* reactant complex (RC) of the protolysis Ta(CH$_3$)$_2$Cl$_3$(g) + HCl(g) → Ta(CH$_3$)Cl$_4$(g) + CH$_4$(g), S = 0: ωB97X-D3(BJ) Ta–C distance (bond broken in the reaction) 2.13 Å, MBO of the Ta–C bond that breaks in the reaction 1.13, H–Cl distance (bond broken in the reaction) 1.29 Å, MBO of the H–Cl bond that breaks in the reaction 0.95, Ta–Cl separation for the bond created by the reaction 4.39 Å, bond order (Mayer) of the Ta–Cl bond formed on going from reactants to products 0.03
* gas-phase ligand exchange TaH3Cp2 + Zn(C2H5)2 → TaH2(C2H5)Cp2 + ZnH(C2H5): ωB97X-D3(BJ) r_Ta–C (new bond in product 1) 2.29 Å, Mayer bond order between the newly bonded Ta and C atoms in the first product 0.98, Hirshfeld atomic charge of tantalum in product 1 0.33 e, distance between the newly bonded Zn and H atoms in the second product 1.54 Å, MBO(Zn–H) for the new bond in the second product 0.94, Zn Hirshfeld charge (product 2) 0.41 e